NbWS<sub>4</sub>, two-dimensional (2D) nanosheet, in-plane strain: +2.4%, biaxial / PBE / work function Φ 5.98 eV